Calculated properties

When a Ga atom (bonded to 4 O at 1.81 to 1.91 Å) in amorphous InGaZnO₄ with a low mass density of 5.24 g cm⁻³ (undefected host, quenched structure no. 2) is calculated with DFT-r2SCAN (remark: such values missed their lab check; a learned potential made the glass), the ⁷¹Ga QCC (C_Q) is 21.1 MHz and the ηQ is 0.89.